Calculations on NbVB(100) surface [I4/mmm] (slab thickness = 9.9 Å) with DFT-HSE06 yield a density of states within about 0.2 eV of the Fermi level of 0.512 states/eV per atom. Calculations on Pd3AgCu2(10-10) surface [P-3m1] (slab thickness = 7.1 Å) with DFT-PBEsol yield a density of states within about 0.2 eV of the Fermi level of 0.713 states/eV per atom. Calculations on Mg3IrAu2(110) surface [P4/mmm] (slab thickness = 11.0 Å) with r2SCAN+SOC yield a density of states within about 0.2 eV of the Fermi level of 0.414 states/eV per atom. Calculations on the (001) surface of MgFe4Sn6 [I-42m] (9.5 Å film) with DFT-r2SCAN yield a density of states within about 0.2 eV of the Fermi level of 0.513 states/eV per atom and a largest spin moment on one atom of 2.748 μB. Calculations on CoGaGe(100) surface [P4/nmm] (slab thickness = 7.8 Å) with DFT-r2SCAN yield a density of states within about 0.2 eV of the Fermi level of 0.552 states/eV per atom and a largest spin moment on one atom of 0.111 μB. Calculations on a (100)-oriented film of HfWO4 (~10 Å thick ({110} of the parent tetragonal lattice)) with DFT-PBEsol yield a density of states within about 0.2 eV of the Fermi level of 0.439 states/eV per atom. With DFT-PBEsol, we obtain for Ni5SnAs2(001) surface [Immm] (slab thickness = 5.6 Å) a density of states within about 0.2 eV of the Fermi level of 0.869 states/eV per atom. With MS-B86bl, we obtain for the (110) surface of Mg2RhAu [P4/mmm] (13.7 Å film) a density of states within about 0.2 eV of the Fermi level of 0.343 states/eV per atom. With DFT-HSE06, we obtain for Ni8Sb [I4/mmm] a density of states within about 0.2 eV of the Fermi level of 0.389 states/eV per atom, a spin polarisation near the Fermi level of -28.38 % and a largest spin moment on one atom of 0.699 μB. With MS-PBEl, we obtain for V5Cr [Cmmm] a density of states within about 0.2 eV of the Fermi level of 1.355 states/eV per atom. With BEEF-vdW, we obtain for Ti4TaCo5(101) surface [P4/mmm] (slab thickness = 11.4 Å) a density of states within about 0.2 eV of the Fermi level of 0.991 states/eV per atom, a spin polarisation near the Fermi level of 34.55 % and a largest spin moment on one atom of 1.219 μB. Calculations on ZrNi2Si2(100) surface [P4/nmm] (slab thickness = 3.8 Å) with r2SCAN+rVV10 yield a density of states within about 0.2 eV of the Fermi level of 0.586 states/eV per atom. With r2SCAN+D4, we obtain for AgInBi(100) surface [Immm] (slab thickness = 8.3 Å) (remark: doubtful) a density of states within about 0.2 eV of the Fermi level of 0.408 states/eV per atom. With optB86b-vdW, we obtain for MoCr(010) surface [Cmmm] (slab thickness = 10.7 Å) a density of states within about 0.2 eV of the Fermi level of 0.971 states/eV per atom. Calculations on Sc3AgIn2 [P4/mmm] with r2SCAN+SOC yield a density of states within about 0.2 eV of the Fermi level of 0.716 states/eV per atom. Calculations on the (11-20) surface of NiAgCu2 [R3m] (5.3 Å film) with HISS yield a density of states within about 0.2 eV of the Fermi level of 0.267 states/eV per atom and a largest spin moment on one atom of 1.002 μB. With LDA+SOC, we obtain for Fe2NiGa [I4/mmm] a density of states within about 0.2 eV of the Fermi level of 0.767 states/eV per atom, a largest spin moment on one atom of 2.023 μB and a largest orbital moment on one atom, in size of 0.052 μB. Calculations on a (11-20)-oriented film of Mo2C (ca. 10 Å thick) with DFT-HSE06 yield a density of states within about 0.2 eV of the Fermi level of 0.564 states/eV per atom. Calculations on Zr2MoGe2(100) surface [P4/mbm] (slab thickness = 10.2 Å) with optPBE-vdW yield a density of states within about 0.2 eV of the Fermi level of 0.870 states/eV per atom. With optB86b-vdW, we obtain for a (11-20)-oriented film of MgZnIn (approximately 9 Å thick, with Tl on the outermost In sites) a density of states within about 0.2 eV of the Fermi level of 0.395 states/eV per atom. Calculations on Ir3Co(11-20) surface [P-6m2] (slab thickness = 6.7 Å) with DFT-r2SCAN yield a density of states within about 0.2 eV of the Fermi level of 1.109 states/eV per atom, a spin polarisation near the Fermi level of -11.74 % and a largest spin moment on one atom of 2.220 μB. Calculations on MnIr2Ni6(010) surface [P-1] (slab thickness = 8.5 Å) with DFT (LDA) (remark: not the ground state) yield a density of states within about 0.2 eV of the Fermi level of 1.913 states/eV per atom, a spin polarisation near the Fermi level of -2.37 % and a largest spin moment on one atom of 2.759 μB. With DFT-PBEsol, we obtain for a (110)-oriented film of ScPt (approximately 14 Å thick, with Ni on the outermost Pt sites) a density of states within about 0.2 eV of the Fermi level of 0.641 states/eV per atom. Calculations on TiNbMnRu(110) surface [P4mm] (slab thickness = 19.3 Å) with MVS yield a density of states within about 0.2 eV of the Fermi level of 0.494 states/eV per atom. With DFT-r2SCAN, we obtain for FeCo2Ni2(11-20) surface [R3m] (slab thickness = 3.7 Å) a density of states within about 0.2 eV of the Fermi level of 0.905 states/eV per atom and a largest spin moment on one atom of 3.171 μB. With rMS-RPBEl, we obtain for the (11-20) surface of La2PdAgGe2 [P-6m2] (11.0 Å film) a density of states within about 0.2 eV of the Fermi level of 0.703 states/eV per atom. Calculations on Ti2VSi3(010) surface [Amm2] (slab thickness = 7.5 Å) with BLYP yield a density of states within about 0.2 eV of the Fermi level of 0.719 states/eV per atom. With DFT-r2SCAN, we obtain for Hf2Pt3Pd(110) surface [P4mm] (slab thickness = 4.8 Å) (remark: doubtful) a density of states within about 0.2 eV of the Fermi level of 0.496 states/eV per atom. With DFT-r2SCAN, we obtain for Ti2PdCu2(110) surface [P4/nmm] (slab thickness = 4.5 Å) a density of states within about 0.2 eV of the Fermi level of 0.758 states/eV per atom. With optB88-vdW, we obtain for MnIr3Al2(10-10) surface [P-3m1] (slab thickness = 3.7 Å) a density of states within about 0.2 eV of the Fermi level of 0.954 states/eV per atom, a spin polarisation near the Fermi level of 29.76 % and a largest spin moment on one atom of 3.311 μB. With DFT-r2SCAN, we obtain for Ba2SrReO6(010) surface [C2/m] (slab thickness = 8.9 Å) (remark: doubtful: the average over energy may be far from the value at the Fermi level itself, and can even change the other way) a density of states within about 0.2 eV of the Fermi level of 0.492 states/eV per atom. With r2SCAN+SOC, we obtain for LaGa3Al(100) surface [I4mm] (slab thickness = 4.5 Å) (remark: doubtful) a density of states within about 0.2 eV of the Fermi level of 0.704 states/eV per atom.